SiO2 (amorphous, surface OH: 4.1 nm⁻²), band of the Si-O stretch of OH bonded to Si (mixed with the bend of OH bonded to Si; motion of the slab's own bonds; the lower in wavenumber of 2 such; one mode per cell) at the reacting site after the step O-H* + O-Ru(EtCp)* → (O)2Ru* + EtCpH (earlier: Ru(EtCp)(dmpd) binds at O-H and loses dmpd as Hdmpd; dmpd = 2,4-dimethylpentadienyl), 1.5 nm² cell | rev-vdW-DF2 (remark: such values missed their lab check in r2SCAN+rVV10; one small patch, and a learned potential made the glass; the product may have lower forms) | wave number (harmonic) 827 1/cm
fluorinated monoclinic HfO2(-111), with 18.3 F per nm², surface Hf atom (bonded to 7 O and F; 5.5 Å below the adsorbate-free surface's top heavy atom) beside intact adsorbed HfI4, coverage 0.76 per nm² | PBEsol ΔSCF on r2SCAN+rVV10 geometries (remark: its lab check passed, but had no case like this; the surface is metastable, as it has a lower form; at best metastable, as a reacted form is lower; a bond of the surface opens; less sure for a transition metal in a compound) | Hf 4f7/2 chemical shift referenced to the substrate's own Hf 4f7/2 line -0.07 eV